DFT results

Within GGA-PBE, a Fe-for-Ir substitution (FeIr) in Al4CuIr in R-3m, #166 (sublattice concentration 1/4) is found to have an electronic density of states near the Fermi level (within about 0.4 eV) of 0.412 states/eV per atom.
Within PET-MAD-S 1.6 (machine-learned potential), a neutral missing S atom (VS) in NbS2 in P6_3/mmc, #194 (S-rich limit, 24-atom supercell) (remark: doubtful: it includes the strain energy of another functional's geometry) is found to have a formation enthalpy of 2.64 eV.
MoWNb2S8 in Pmm2, #25 was studied in LDA, where its electronic density of states near the Fermi level (within about 0.4 eV) equals 0.430 states/eV per atom.
Within LDA, a neutral Sc-on-Y antisite defect (ScY) in InSc2Y2N5 in C2/m, #12 (30-atom cell, chemical potentials of the pure elements) (remark: doubtful: it includes the strain energy of another functional's geometry) is found to have a formation enthalpy of -0.19 eV.
A neutral missing Sb atom (VSb) (site 3 of 4) in AlGa4PSb4 in Cm, #8 (simulation box of 30 atoms) was studied in LDA, where its calculated width of the largest electronic gap close to EF equals 0.275 eV and its calculated ε(lowest unoccupied) − ε(highest occupied) equals 0.000 eV.
Within GGA-PBE, a F-for-O substitution (FO) in AlAuO2 in R-3m, #166 (sublattice concentration 1/14) is found to have an a-axis lattice constant of 2.916 angstrom, a c of 19.06 angstrom, a mean distance between the dopant and its 4 nearest neighbours of 2.127 angstrom and a volumetric strain based on volume per atom of 1.955 %.
Within rev-vdW-DF2, a two-dimensional structure of SnSb2Te4 in R-3m, #166 (number of layers: 2) is found to have an EA of 4.52 eV.
Within GLLB-SC, a two-dimensional structure of PtSnS4 in P2/m, #10 (1-layer-thick film) is found to have a calculated direct band gap of 2.549 eV.